Calculations on F at the O position neighboring a vacant Mg site in rock-salt magnesium oxide (charge +1, spin 1, about Cs symmetry, nucleus: O with 6 Mg at 2.05 to 2.14 Å, 5.91 Å from the atom with the most spin) with DD-PBE0 on HSE06 geometries (remark: HSE06, which gave the structure, may spread the hole too far) yield a ¹⁷O A_iso of -1.05 MHz, a uniaxial hyperfine constant b of the oxygen-17 nucleus (A∥ = a + 2b) of -2.23 MHz, an e²qQ/h for ¹⁷O of -0.66 MHz and a site spin magnetisation (Voronoi-cell integration) of 0.023 electrons.
With r2SCAN with a full core hole, we obtain for an O atom (of a hydroxyl; neighbours Zn at 1.94 Å (which has 4 O), Zn at 2.05 Å (4 O), Zn at 2.07 Å (4 O); H at 1.003 Å; 1.0 Å from the defect) at interstitial H (charge +1; as a hydroxyl; nearest metals Zn at 2.4 Å, Zn at 2.4 Å, Zn at 2.6 Å, Zn at 2.8 Å and Zn at 2.8 Å) in amorphous Ga-Zn oxide (Ga:Zn = 1:5) (1 eV broadening, energy scale calibrated to ZnO's measured peak) (remark: not checked against measurements; a learned potential made the glass; includes a lasting rearrangement of the glass) an O K-edge peak absorption cross section (single peak) of 1.66 Mb.
Calculations on the recoil ejection of HfCl from the surface of monoclinic HfO₂ (1̄11) slab, initially bare and then modified by exchanging O for 2 Cl (0.8 per nm²) (kick along the outward normal to the group HfCl as a whole with ligands that it shared with its neighbours, which has 5 Hf-O, 1 Hf-Cl and 1 Cl-Hf bonds to the surface and whose Hf lies 1.77 Å below the highest atom, 1.31 nm² cell at 0 K, one trajectory after a recoil of 19.6 eV, the departing fragment being the kicked atoms with any ligands that hung on them, less any that have broken away) with r2SCAN molecular dynamics (remark: may be off, as the trajectory didn't conserve energy well) yield a perpendicular kinetic energy of the ejecting fragment, t = 13.9 fs of 17.57 eV, a perpendicular kinetic energy of the ejecting fragment, t = 25.55 fs of 14.67 eV, a perpendicular kinetic energy of the ejecting fragment, t = 41.04 fs of 11.09 eV, a perpendicular kinetic energy of the ejecting fragment, t = 57.25 fs of 8.05 eV, a perpendicular kinetic energy of the ejecting fragment, t = 77.99 fs of 4.74 eV and a perpendicular kinetic energy of the ejecting fragment, t = 108.08 fs of 2.50 eV.
Calculations on an O atom (bonded to 4 Zn at 1.90 to 2.05 Å) in a-In-Zn-O (cation ratio In:Zn = 1:3) (defect-free, quenched sample 5) with LAK on r2SCAN geometries (remark: such values missed their lab check; a learned potential made the glass) yield a ¹⁷O C_Q of -1.36 MHz.
With r2SCAN, we obtain for 3C-SiC (space group F-43m) with 1.56% of the Si atoms replaced by Ti (7.6×10²⁰ cm⁻³) (periodic array of neutral dopants, at the undoped r2SCAN lattice, no spin-orbit coupling) (remark: not checked against measurements) a calculated Eg (undoped host) of 1.720 eV and a calculated energy gap between the highest occupied and lowest unoccupied bands of the doped cell on the k-point mesh of 1.771 eV.
Calculations on a recoiling N atom in Si2N2O (sinoite structure, axes c < b < a, bonded to 3 Si, 200-atom cell at 0 K, kicked along [-0.17 1 -0.64], 54° from pointing at a bonded neighbour, on a line that passes 1.4 Å from the Si atom 1.0 Å ahead, one trajectory after a recoil of 17.2 eV) with r2SCAN molecular dynamics yield a PKA displacement magnitude Δr(t = 27.66 fs) of 2.22 Å, a PKA displacement magnitude Δr(t = 39.22 fs) of 2.59 Å, a PKA displacement magnitude Δr(t = 58.4 fs) of 2.82 Å, a PKA displacement magnitude Δr(t = 86.47 fs) of 2.26 Å, a PKA displacement magnitude Δr(t = 132.08 fs) of 2.30 Å and a PKA displacement magnitude Δr(t = 195.24 fs) of 1.99 Å.
With r2SCAN+rVV10 on r2SCAN geometries, we obtain for (100) cleavage of KTaO₃ (potassium tantalate) (Pm3̄m) (cubic perovskite structure, with a stepped cut in a cell of 5.64 × 5.64 Å) (remark: not checked against measurements; may depend on the slab's thickness) a relaxed W_sep (two-surface total, lowest-energy r2SCAN geometry found) of 2.86 J/m^2.
With r2SCAN, we obtain for C at the Ga position in Al₃GaP₄ (P4̄3m) (an ordered alloy) a net atomic charge of C from Bader analysis, defect charge state +1 of -1.09 e, a net atomic charge of C from Bader analysis, defect charge state 0 of -0.84 e and a net atomic charge of C from Bader analysis, defect charge state -1 of -1.72 e.
With DD-PBE0 on HSE06 geometries, we obtain for Si at the Ga position neighboring a vacant P site in zinc-blende gallium phosphide (F4̄3m) (charge -1, spin 1/2, about C1 symmetry, nucleus: P with 4 Ga at 2.35 to 2.41 Å, 2.41 Å from the atom with the most spin) (remark: a lower, rearranged state exists; the isotropic part lacks core polarization) an isotropic ³¹P hyperfine coupling constant of 149 MHz and an axial hyperfine parameter b of phosphorus-31 (with A∥ = a + 2b) of 19.9 MHz.
With harmonic transition-state theory on RPBE//rev-vdW-DF2, we obtain for the reaction Al(C₂H₅)₃* → Al(C₂H₅)₂* + C₂H₅* on Al-terminated Al₃Ta(110) whose surface already holds 5.0 C₂H₅ per nm² (1.4 nm² cell) (remark: the layer rearranges into a higher form than its reference, and a lower one may exist; no saddle, and the path may rise further; may be too fast, as any rise to the separated fragments isn't counted) a log10(reaction probability per collision from the gas) at 300 °C, site blocking by the layer ignored of -48.1.
With HSE06 ΔSCF on r2SCAN geometries, we obtain for an O atom (of a hydroxyl; neighbours Ga at 2.04 Å (which has 5 O), Zn at 2.08 Å (4 O); H at 0.979 Å; 0.98 Å from the defect) at interstitial H (charge +1; as a hydroxyl; nearest metals Ga at 2.4 Å, Zn at 2.5 Å, Zn at 2.6 Å, Zn at 2.8 Å and Ga at 2.9 Å) in a-Ga-Zn-O (cation ratio Ga:Zn = 1:2) (remark: a learned potential made the glass; includes a lasting rearrangement of the glass; without the cell's charged background, about 0.2 eV higher per unit of positive charge) an oxygen 1s core-level binding energy minus its mean value in the film without defects of 1.03 eV.
With TASK on r2SCAN geometries, we obtain for AlSb (F-43m) at 6.25% C occupancy of the Sb site (1.1×10²¹ C atoms per cm³) (periodic array of neutral dopants, at the undoped r2SCAN+rVV10 lattice, no spin-orbit coupling) (remark: not checked against measurements) a number of free holes per dopant atom of 1.
Calculations on the etch step HCl(g) → Cl (on 1 Pt) + H (on 1 O) (HCl splitting its H-Cl bond, starting over Pt and O) on O-precovered Pt(111) (quarter monolayer, fcc hollows, 2×2) (1.07 nm² cell) with transition-state theory on RPBE//r2SCAN+rVV10 (remark: not checked against measurements; its electronic state is in doubt) yield a log10 r (r in s⁻¹ per free site) from the gas phase at 1 Torr, 600 °C of 0.8.
Calculations on the Fe monomer at an A step (square microfacet) on Ag(111) with transition-state theory on PBEsol with r2SCAN+rVV10's prefactor (remark: the same calculation in r2SCAN+rVV10 missed its lab check on barriers; only a scale, as the barrier is under 3 kT) yield a per-path rate constant for adatom hopping on the terrace at 100 °C of 1.5e+11 s⁻¹, a per-path rate constant for adatom hopping on the terrace at 250 °C of 3.2e+11 s⁻¹ and a per-path rate constant for adatom hopping on the terrace at 400 °C of 4.9e+11 s⁻¹.
With LAK on r2SCAN geometries, we obtain for an O atom (bonded to 1 In and 2 Ga; 2.17 Å from the defect) at interstitial H (charge -1; as H on metal; nearest metals In at 1.7 Å, Ga at 2.5 Å, Ga at 3.1 Å, Ga at 3.1 Å and In at 3.2 Å) in amorphous oxide with a metal composition of In:Ga:Zn = 1:2:1 (remark: such values missed their lab check; a learned potential made the glass; usually not the lowest form at this charge) a ¹⁷O C_Q of 5.76 MHz.
With DD-PBE0 on HSE06 geometries, we obtain for Hf at the La position neighboring a vacant O site in hexagonal lanthanum oxide (P3̄m1) (charge -3, spin 1, on the O site with 4 La at a mean 2.39 Å, about Cs symmetry, nucleus: O with 1 Hf at 2.04 Å and 3 La at 2.43 to 2.61 Å, 2.61 Å from the atom with the most spin) (remark: the ground state is unsure; the sign means little, as η is near 1) an e²qQ/h for ¹⁷O of -1.01 MHz.
With r2SCAN ΔSCF, we obtain for a Ga atom (with a share of the trapped electrons; neighbours O at 1.87, 1.91 and 1.94 Å; nearest metal Ga at 2.39 Å; 4.64 Å from the defect) at interstitial H (charge -1; as a hydroxyl; nearest metals Ga at 2.3 Å, Zn at 2.5 Å, In at 2.6 Å, Ga at 3.1 Å and In at 3.1 Å) in amorphous oxide with a metal composition of In:Ga:Zn = 2:3:1 (remark: not checked against measurements; a learned potential made the glass; metals trap two of the electrons, and in HSE06 such forms are almost never as stable as charge +1; includes a lasting rearrangement of the glass; without the cell's charged background, about 0.2 eV higher per unit of positive charge) a gallium 2p core-level binding energy minus its mean value in the film without defects of -0.24 eV.
Calculations on cleavage on the (100) plane of BeTe (F-43m) with r2SCAN (remark: this method missed its lab check; the clean faces are a reconstruction, which may need heat to form; may depend on the slab's thickness; leaves out plastic flow and lattice trapping) yield a minimum Griffith mode-I fracture toughness over crack-front directions of 0.392 MPa m^0.5 and an ideally brittle (Griffith) mode I toughness, maximised over crack front orientation of 0.397 MPa m^0.5.
With optB88-vdW//rev-vdW-DF2, we obtain for Ta(CH₃)₃(NH)Cl₂_ad + H_ad → Ta(CH₃)₂(NH)Cl₂_ad + CH₄_ad on TaN(101̄1) (ε phase, N-terminated) (remark: the same calculation in rev-vdW-DF2 missed its lab check; the path may rise further; a lower path, on which other bonds change too, may exist; only an estimate, as no saddle converged) an ETS − EIS, with the reactants adsorbed separately as the initial state of 1.73 eV.
Calculations on P at the N position neighboring a Ga self-interstitial in wurtzite gallium nitride (charge +3, Cs symmetry, local vibrational mode: the 3rd highest of 3, in a phonon gap) with PBEsol at r2SCAN's lattice (remark: its lab check passed, but had no case like this) yield a harmonic vibrational wavenumber of 398 cm⁻¹.
With r2SCAN, we obtain for an O atom (bonded to 2 In and 1 Ga; 3.62 Å from the defect) at interstitial H (charge +1; as a hydroxyl; nearest metals Ga at 2.5 Å, In at 2.5 Å, Ga at 2.8 Å, Zn at 2.9 Å and In at 2.9 Å) in amorphous oxide with a metal composition of In:Ga:Zn = 2:1:3 (remark: not checked against measurements; a learned potential made the glass; without the cell's charged background, about 0.2 eV higher per unit of positive charge; with the core hole its sign may differ) an initial-state O 1s core-level binding energy shift relative to the O average in the defect-free film of 0.14 eV and an initial-state oxygen 1s core-electron binding energy minus that of the same atom without the defect of 0.04 eV.
With HSE06 on r2SCAN geometries, we obtain for a Zn atom (bonded to 4 O; 2.37 Å from the defect) at interstitial H (charge -1; as a hydroxyl; nearest metals Zn at 2.4 Å, Zn at 2.4 Å, Ga at 2.8 Å, In at 2.9 Å and Ga at 3.0 Å) in amorphous In-Ga-Zn oxide (In:Ga:Zn = 2:1:1) (remark: such values missed their lab check; a learned potential made the glass; it may ionize in a larger cell; metals trap two of the electrons, and in HSE06 such forms are almost never as stable as charge +1) a ⁶⁷Zn quadrupolar coupling constant C_Q of 19.1 MHz.
With PBEsol on r2SCAN geometries, we obtain for V interstitial in a-Ni₆₀Nb₄₀ (relaxed from the largest voids, mean over sites) (remark: not checked against measurements; a learned potential made the glass) a solution energy relative to bulk V of 0.64 eV and a solution energy at the saddle point of the lowest-barrier hop, relative to bulk V of 1.88 eV.
With rev-vdW-DF2//r2SCAN+rVV10, we obtain for the reaction C2H5* + H* → C2H6(g) (recombinative desorption) at a threefold atom at the trench's edge and the dimer atom that it bears (Ga-C2H5 and As-H) on β2(2×4) GaAs (001) slab with an otherwise bare surface (2.55 nm² cell) (remark: r2SCAN+rVV10 missed its lab check on barriers; a higher saddle may lie on the way; the surface rearranged as it relaxed) an activation energy Ea of 1.58 eV and an activation energy of the reverse reaction starting from the adsorbed products of 1.95 eV.
Calculations on the band of the C-C stretch of CH3 bonded to C (mixed with the wag of SiH2 bonded to N and O; the lower in wavenumber of 2 such; 2 modes per cell) at the reacting site before the step O-H* + O-SiH2(NEt2)* → (O)2SiH2* + HNEt2 (earlier: SiH2(NEt2)2 binds at O-H and loses NEt2 as HNEt2) on amorphous InGaZnO₄ with 6.9 OH/nm² (1.2 nm² cell) with PBEsol (remark: not checked against measurements; one small patch, and a learned potential made the glass; rough, from few k-points) yield a total in-plane IR intensity per cell (both components added) of 410 km/mol.
With LAK with a full core hole on r2SCAN geometries, we obtain for an O atom (neighbours Ga at 1.79 Å (which has 4 O), In at 2.04 Å (5 O), In at 2.27 Å (4 O); 3.27 Å from the defect) at an O vacancy (charge 0; the missing O was bonded to 2 In and 1 Ga; nearest metals In at 1.7 Å, In at 1.9 Å, Ga at 2.0 Å, In at 3.6 Å and In at 3.8 Å) in a-In-Ga-O (cation ratio In:Ga = 2:1) (remark: such values missed their lab check; a learned potential made the glass) a chemical shift of the O K absorption edge onset vs. the same atom with the defect absent of -0.47 eV and an O K-edge absorption centroid shift relative to the same atom without the defect of 0.07 eV.
Calculations on a gain peak (mostly the antisymmetric N-H stretch of NH2 bonded to Hf) in the infrared difference spectrum (after less before, reacting groups only, field normal to the surface, 20 cm-1 line width) of the step O-HfBr3* + NH3 → O-HfBr2(NH2)* + HBr (earlier: HfBr4 binds at O-H and loses Br as HBr) on α-cristobalite SiO₂(101) surface with 4.9 single silanol groups per nm² (1.6 nm² cell) with r2SCAN+rVV10 (remark: such values missed their lab check in r2SCAN+rVV10; the product may have lower forms) yield an ω_harm of 3564 cm⁻¹.
With PBEsol on HSE06 geometries, we obtain for Mg at the Zr position neighboring N at the O position in m-zirconia (charge +2, spin 1/2, on the O site with 3 Zr at a mean 2.09 Å, about C1 symmetry, nucleus: N with 2 O at 1.31 to 1.36 Å, 1 Mg at 2.03 Å and 1 Zr at 2.63 Å, part of the defect and with the most spin) a ¹⁴N isotropic hyperfine coupling constant of 14.1 MHz, a ¹⁴N dipolar HFCC A_dip (A∥ = A_iso + 2A_dip) of 29.1 MHz, a ¹⁴N nuclear quadrupole coupling constant of 4.67 MHz and a site spin magnetisation (Voronoi-cell integration) of 0.488 electrons.
With RPBE, we obtain for a single Ni adatom on Ir(111) under 1.5% of biaxial compression (remark: the same calculation in r2SCAN+rVV10 missed its lab check on metal adatoms) an adsorption energy relative to the free atom (negative = bound) of -3.492 eV.
Calculations on an unsaturated bond on a Ge atom bonded to three other Ge atoms, close to the interface of GeO₂ on Ge(001) (1.5 Å into the Ge from interface 2, total charge 0, reaction: Ge• + H2O → Ge-OH + H) with HISS (remark: one path at one site in one model; not checked against measurements) yield an initial-state energy, EIS, with the lone neutral dangling bond and H₂O in the gas phase as the energy zero of 0.00 eV.
With harmonic transition-state theory on RPBE//rev-vdW-DF2, we obtain for the surface reaction between Al(CH₃)₂* and RhCl(CO)₂* giving Al(CH₃)₂Cl* and Rh(CO)₂* on rhodium (100) a log₁₀(k1/s⁻¹), forward step, per site with θ = 1 for each adsorbed reactant, T = 200 °C of 6.7, a log₁₀(k1/s⁻¹), forward step, per site with θ = 1 for each adsorbed reactant, T = 300 °C of 7.6, a log₁₀(k1/s⁻¹), forward step, per site with θ = 1 for each adsorbed reactant, T = 400 °C of 8.2 and a log10(k_rev/s⁻¹) at 300 °C, per site at unit coverages of 5.6.
Calculations on SiHCl2 adsorbed on Si-terminated MnP-type RhSi(011) (axes b < a < c) precovered with 4.4 CH2CHCH2 per nm² (1.58 nm² cell) with rev-vdW-DF2 (remark: the layer rearranges into a higher form than its reference, and a lower one may exist) yield a shortest adsorbate-to-substrate Si–Rh bond distance of 2.31 Å, a shortest adsorbate-to-substrate H–Rh bond distance of 1.75 Å, a largest Cl-Si bond length inside the adsorbate of 2.15 Å and a d_Si–H of the adsorbed species of 1.69 Å.